Computed values

Calculations on Si: the Si(001) surface with 1 As, 1 Si and 2 H added, structure ce8c2a with DFT (r2SCAN) yield an energy from the start of -0.76 eV.